{"compound": "surface reaction CH3CNHCH_ads → CH3CNHC_ads + H_ads on single-crystal Ru(10-15)", "method": "optB88-vdW//rev-vdW-DF2", "remark": "the same calculation in rev-vdW-DF2 missed its lab check", "activation barrier from the adsorbed reactant [eV]": 0.50}
{"compound": "CCHCHCHCCHCHC(ads) → CHCHCHC(ads) + CCHCHC(ads) on Rh(111)", "method": "optB88-vdW//rev-vdW-DF2", "remark": "the same calculation in rev-vdW-DF2 missed its lab check", "activation barrier from the adsorbed reactant [eV]": 1.34}
{"compound": "HCOOH* → HCOO* + H* on Cp-precovered Mo(110) (2.3 Cp/nm²)", "system": "1.75 nm² cell", "method": "rev-vdW-DF2", "remark": "this method missed its lab check on clean surfaces' barriers", "activation barrier from the adsorbed reactant [eV]": 0.45, "reverse activation barrier from the separately adsorbed products [eV]": 1.75}